DFT results

* amorphous InGaZnO4, In atom (neighbours O at 1.98, 2.08, 2.10 and 2.10 Å; nearest metal Ga at 3.16 Å; 2.65 Å from the defect) at an O vacancy (charge +1; the missing O was bonded to 2 In and 2 Ga; nearest metals In at 2.0 Å, Ga at 2.1 Å, Ga at 2.3 Å, In at 2.6 Å and Zn at 2.9 Å): r2SCAN (remark: not checked against measurements; a learned potential made the glass; it may ionize in a larger cell; this method's Ga and In couplings were 30 to 70% too small in two measured radicals; the isotropic part lacks core polarization; this form is never the stable one in HSE06) ¹¹⁵In Fermi contact hyperfine coupling 195 MHz, A_min(¹¹⁵In) (hyperfine principal value of smallest magnitude) 190 MHz, intermediate-magnitude principal value of the ¹¹⁵In hyperfine tensor 191 MHz, largest-magnitude principal value of the ¹¹⁵In hyperfine tensor 204 MHz